Simulation summary

We ran r²SCAN on F migration by the interstitial mechanism in VSi2 (space group P6222) (at the highest saddle for diffusion along [001], F next to 2 Si and 1 V) and found that its vibrational energy ħω of F in the fixed host (lower of two modes across the path) is 43 meV and its vibrational energy ħω of F in the fixed host (higher of two modes across the path) is 69 meV.